{"formula": "Cl on O's site in amorphous InGaZnO4 (cooled at 270 K/ps)", "case": "Fermi level at the conduction band minimum, against ½Cl2 and ½O2", "xc": "HISS", "remark": "a learned potential made the glass; not checked against measurements", "standard deviation of the formation energy over sites, charge state +1 [eV]": 0.87}
{"formula": "oxygen vacancy in amorphous indium–gallium oxide (In:Ga atomic ratio 1:1)", "case": "Fermi level at the conduction band minimum, against ½O2", "xc": "HSE06 (relaxed in HSE06)", "remark": "a learned potential made the glass; not checked against measurements; some of its traps are shallow in r2SCAN, and may ionise in a larger cell", "standard deviation of the formation energy over sites, charge state 0 [eV]": 0.47}
{"formula": "F on O's site in amorphous In-Ga-Zn oxide (In:Ga:Zn = 5:1:6)", "case": "Fermi level at the conduction band minimum, against ½F2 and ½O2", "xc": "r2SCAN", "remark": "a learned potential made the glass; not checked against measurements; some sites trap no further electrons", "standard deviation of the formation energy over sites, charge state +1 [eV]": 0.25}
{"formula": "interstitial O in amorphous In-Ga-Zn oxide (In:Ga:Zn = 1:3:2)", "case": "Fermi level at the conduction band minimum, against ½O2", "xc": "HISS", "remark": "a learned potential made the glass; not checked against measurements, and a related check on crystals missed", "standard deviation of the formation energy over sites, charge state 0 [eV]": 0.23, "standard deviation of the formation energy over sites, charge state -2 [eV]": 0.37}
{"formula": "a-In-Ga-Zn-O (In:Ga:Zn = 3:1:1) containing an H_i defect", "case": "Fermi level at the conduction band minimum, against ½H2", "xc": "HISS", "remark": "a learned potential made the glass; not checked against measurements; some of its traps are shallow in r2SCAN, and may ionise in a larger cell", "standard deviation of the formation energy over sites, charge state -1 [eV]": 0.34}
{"formula": "N occupying the oxygen site in amorphous 1:1:4 In-Ga-Zn oxide", "case": "Fermi level at the conduction band minimum, against ½N2 and ½O2", "xc": "HSE06 (relaxed in HSE06)", "remark": "a learned potential made the glass; not checked against measurements, and a related check on crystals missed", "standard deviation of the formation energy over sites, charge state +1 [eV]": 0.33, "standard deviation of the formation energy over sites, charge state 0 [eV]": 0.17, "standard deviation of the formation energy over sites, charge state -1 [eV]": 0.33}
{"formula": "Cl occupying the oxygen site in amorphous 10:1:1 In-Ga-Zn oxide", "case": "Fermi level at the conduction band minimum, against ½Cl2 and ½O2", "xc": "HSE06", "remark": "a learned potential made the glass; not checked against measurements; some sites trap no further electrons", "standard deviation of the formation energy over sites, charge state +1 [eV]": 0.64}
{"formula": "interstitial H in amorphous In-Ga-Zn oxide (In:Ga:Zn = 3:2:1)", "case": "Fermi level at the conduction band minimum, against ½H2", "xc": "HSE06", "remark": "a learned potential made the glass; not checked against measurements; some of its traps are shallow in r2SCAN, and may ionise in a larger cell", "standard deviation of the formation energy over sites, charge state -1 [eV]": 0.45}
{"formula": "O vacancy occupied by two H in amorphous In-Ga-Zn oxide with In:Ga:Zn = 1:3:6", "case": "Fermi level at the conduction band minimum, against ½O2 and ½H2", "xc": "HSE06 (relaxed in HSE06)", "remark": "a learned potential made the glass; not checked against measurements", "standard deviation of the formation energy over sites, charge state +2 [eV]": 0.18, "standard deviation of the formation energy over sites, charge state 0 [eV]": 0.38}
{"formula": "a-In-Ga-Zn-O (In:Ga:Zn = 2:1:2) containing an O_i defect", "case": "Fermi level at the conduction band minimum, against ½O2", "xc": "DD-PBE0", "remark": "a learned potential made the glass; not checked against measurements, and a related check on crystals missed", "standard deviation of the formation energy over sites, charge state 0 [eV]": 0.21, "standard deviation of the formation energy over sites, charge state -2 [eV]": 0.35}
{"formula": "V_O+H complex in a-InZnO with In:Zn = 1:1", "case": "Fermi level at the conduction band minimum, against ½O2 and ½H2", "xc": "HSE06 (relaxed in HSE06)", "remark": "a learned potential made the glass; not checked against measurements", "standard deviation of the formation energy over sites, charge state +1 [eV]": 0.27}
{"formula": "substitutional F on the O site in amorphous In-Zn-O (In:Zn = 1:3)", "case": "Fermi level at the conduction band minimum, against ½F2 and ½O2", "xc": "DD-PBE0", "remark": "a learned potential made the glass; not checked against measurements; the sites that gave a value needn't be typical; some sites trap no further electrons; some of its traps are shallow in r2SCAN, and may ionise in a larger cell", "standard deviation of the formation energy over sites, charge state -1 [eV]": 0.80}